gaseous CCl3I, name: trichloroiodomethane; G0W0@ωB97X-D3(BJ)//ωB97X-D3(BJ); ionization energy of occupied level 1, counted from the highest, degenerate levels grouped: 10.2 eV; ionization energy of occupied level 2, counted from the highest, degenerate levels grouped: 11.6 eV; ionization energy of occupied level 3, counted from the highest, degenerate levels grouped: 12.2 eV; ionization energy of occupied level 4, counted from the highest, degenerate levels grouped: 13.1 eV; ionization energy of occupied level 5, counted from the highest, degenerate levels grouped: 15.7 eV; ionization energy of occupied level 6, counted from the highest, degenerate levels grouped: 16.4 eV
gaseous In(MeCp)Me, name: methyl(methylcyclopentadienyl)indium; G0W0@ωB97X-D3(BJ)//ωB97X-D3(BJ) (remark: not checked against measurements); ionization energy of occupied level 1, counted from the highest, degenerate levels grouped: 6.6 eV; ionization energy of occupied level 2, counted from the highest, degenerate levels grouped: 8.0 eV; ionization energy of occupied level 3, counted from the highest, degenerate levels grouped: 8.3 eV; ionization energy of occupied level 4, counted from the highest, degenerate levels grouped: 8.6 eV; ionization energy of occupied level 5, counted from the highest, degenerate levels grouped: 9.9 eV; ionization energy of occupied level 6, counted from the highest, degenerate levels grouped: 10.9 eV
gaseous ZnMe(SiCl3), name: methyl(trichlorosilyl)zinc; G0W0@ωB97X-D3(BJ)//ωB97X-D3(BJ); ionization energy of occupied level 1, counted from the highest, degenerate levels grouped: 9.7 eV
gaseous MoCl2I, name: dichloroiodomolybdenum; G0W0@ωB97X-D3(BJ)//ωB97X-D3(BJ) (remark: not checked against measurements); ionization energy of occupied level 1, counted from the highest, degenerate levels grouped: 8.9 eV; ionization energy of occupied level 2, counted from the highest, degenerate levels grouped: 9.2 eV; ionization energy of occupied level 3, counted from the highest, degenerate levels grouped: 9.7 eV; ionization energy of occupied level 4, counted from the highest, degenerate levels grouped: 10.4 eV; ionization energy of occupied level 5, counted from the highest, degenerate levels grouped: 11.3 eV; ionization energy of occupied level 6, counted from the highest, degenerate levels grouped: 11.5 eV